DFT results

| compound | case | theory | remark | result |
|---|---|---|---|---|
| clean α-Al<sub>2</sub>O<sub>3</sub>(0001) surface | N atom (in C2H6N; bonded to 2 C, and to Al of the surface) of reacted Ta(NMe2)5 (split into C8H24N4Ta (on Al and O) and C2H6N (on Al)), 0.73 nm⁻² coverage | r2SCAN ΔSCF on r2SCAN+rVV10 geometries | not checked against measurements; other products may be lower | core-level N 1s binding-energy shift (relative to N bonded to 2 C and Ta in gaseous Ta(NMe2)5, the mean over its unlike such atoms) -0.85 eV; initial-state part of the N 1s shift (relative to N bonded to 2 C and Ta in gaseous Ta(NMe2)5, the mean over its unlike such atoms) -0.68 eV; final-state (screening) part of the N 1s shift (relative to N bonded to 2 C and Ta in gaseous Ta(NMe2)5, the mean over its unlike such atoms) -0.17 eV |
| the gas-phase reaction V(NtBu)Me3 → V(NtBu)Me2 + Me | - | a collision-limit estimate on ωB97M-V//PBE0-D3(BJ) | not checked against measurements | log10 of the upper-bound first-order rate constant (s⁻¹) in the high-pressure limit at 200 °C -7.2; log10 of the upper-bound first-order rate constant (s⁻¹) in the high-pressure limit at 300 °C -2.8; log10 of the upper-bound first-order rate constant (s⁻¹) in the high-pressure limit at 400 °C 0.3 |
| α-cristobalite SiO<sub>2</sub>(101) with OSiMe3 and OH coverages of 2.4 and 2.4 nm⁻² | surface C atom (bonded to 3 H, and to F of the adsorbate; 1.5 Å above the adsorbate-free surface's top heavy atom) beside reacted ClF3 (split into CH3Cl (with CH3 from the slab, with no bond to the surface), CH3F (with CH3 from the slab, with no bond to the surface) and 2 × F (on Si)), 0.61 nm⁻² coverage | r2SCAN on r2SCAN+rVV10 geometries | one of several forms of this termination; other products may be lower | ground-state QTAIM charge of C 0.52 e; C Bader charge (core-hole state, incl. hole charge) -0.47 e |
| LaF<sub>3</sub> surface with (0001) orientation | ligand transfer F* + Si(CH3)4 → CH3* + SiF(CH3)3, which hands CH3 to a top La atom (originally bonded to 9 F), 1.33 nm² supercell | r2SCAN+rVV10 | other bonds change too | bond length of the newly formed C–La bond in the product state 2.76 Å |